Computed values

Calculations on Mg3Be7H20 [Pc, monoclinic] with r²SCANh yield a calculated lowest direct bandgap of 5.82 eV, a mass per unit volume of 1.01 g cm⁻³ and an energy above the convex hull of competing phases of 5 meV atom⁻¹. With HSE06, we obtain for PdHfF6 [R-3, rhombohedral] a calculated lowest direct bandgap of 4.46 eV.